compound, system, functional, remark, result
bare (100) face of TiN, "(cyclopentadienyl)indium adsorbed on a full inhibitor layer of butanethiol (bound by BuSH → C4H9S* + ½ H2; 5.6 per nm²), less one molecule per cell,, 1.78 nm² cell", rev-vdW-DF2//r²SCAN+rVV10, not checked against measurements; its electronic state is in doubt; the reference layer relaxed to a lower form, molecular adsorption energy (negative if bound) -0.34 eV
a-HfO2 with 6.7 F/nm², "reaction Ru(tmm)(CO)3 → Ru(tmm)(CO)2* + CO (Ru(tmm)(CO)3 = tricarbonyl(trimethylenemethane)ruthenium) at a full inhibitor layer of aniline (bound by aniline → aniline*; 3.3 per nm²), 1.19 nm² cell", r²SCAN+rVV10, "not checked against measurements; from a constrained structure, not a true saddle; one patch of a glass that a learned potential made; the slab has a lower form", "E_TS − E(separated reactants) 1.91 eV; E_TS − E_IS, with the adsorbed state as initial state (IS) 2.52 eV; shift of the transition-state energy by the inhibitor, inhibited less uninhibited surface, each at its best site 1.28 eV"
(2×1)-O/W(110) with 1/2 ML of O at 3-fold sites, "reaction Ru(tmm)(CO)3 → Ru(tmm)(CO)2* + CO* (Ru(tmm)(CO)3 = tricarbonyl(trimethylenemethane)ruthenium) at a full inhibitor layer of (dimethylamino)trimethylsilane (bound by SiMe3(NMe2) → SiC3H9* + C2H6N*; 1.2 per nm²), less one molecule per cell,, 1.70 nm² cell", optB88-vdW//r²SCAN+rVV10, "not checked against measurements; from a constrained structure, not a true saddle; other bonds change too; the top may be a constrained point on the way into the layer", "E_TS − E(separated reactants) -0.37 eV; shift of the transition-state energy by the inhibitor, inhibited less uninhibited surface, each at its best site 0.23 eV"
hydroxylated rutile SnO2(110) with terminal and bridging OH at 4.7 and 4.7 per nm² respectively, "reaction O-H* + MoCl5 → O-MoCl4* + HCl, 1.29 nm² cell, gas at 10 Pa", transition-state theory on rev-vdW-DF2//r²SCAN+rVV10, this method missed its lab check on sticking probabilities; other bonds change too; sensitive to the slab's thickness; the saddle may be that of another motion, log10 of the back-reaction rate constant in s⁻¹ at 250 °C 9.8; log10 of the reaction probability per surface collision at 250 °C 0.0
Cu(110) (clean surface), "bis(ethylcyclopentadienyl)ruthenium adsorbed, 1.08 nm² cell", RPBE//r²SCAN+rVV10, not checked against measurements; crowded by its periodic images, molecular adsorption energy (negative if bound) 0.54 eV
Co(0001) (clean surface), "reaction MoCl5 → MoCl5* (between the inhibitors) at a full inhibitor layer of butylphosphonic acid (bound by BuPO3H2 → PC4H10O3* + ½ H2; 5.4 per nm²), less one molecule per cell,, 1.47 nm² cell", r²SCAN+rVV10, "not checked against measurements; the inhibitors move aside, over an unknown barrier", E(adsorbed products) − E(separated reactants) -1.91 eV
"amorphous SiO2 with 4.1 OH per nm², carrying the product of O-H* + CoCp2 → O-Co(C5H5)* + CpH", "reaction Co(C5H5)* + H2 → CoH* + CpH, 1.45 nm² cell, gas at 10 Pa", transition-state theory on optB88-vdW//r²SCAN+rVV10, not checked against measurements; one patch of a glass that a learned potential made; the precursor's own reaction is doubtful; the slab has a lower form, Arrhenius activation energy for desorption of the gaseous product at 250 °C 2.38 eV; log10 of the first-order rate constant for desorption of the gaseous product in s⁻¹ at 250 °C -4.3
"wz-CoO(0001) with 5.7 bridging OH nm⁻², as a model of the native oxide on cobalt", "reaction O-H* + Hf(NO3)4 → O-Hf(NO3)3* + HNO3, 1.40 nm² cell", optB88-vdW//r²SCAN+rVV10, not checked against measurements; this method nearly closes the oxide's gap, "E(adsorbed products) − E(separated reactants) -1.61 eV; ΔE_rxn (separated reactants → separated products) -1.42 eV; byproduct desorption energy, E_des 0.20 eV"